Computed values

| crystal | space group | system | method | E$_{surf}$ [J/m2] |
|---|---|---|---|---|
| ordered HgTe$_{0.25}$Se$_{0.75}$ | Pmn2$_{1}$, no. 31 | (100)-oriented surface | r2SCAN+rVV10 | 0.24 |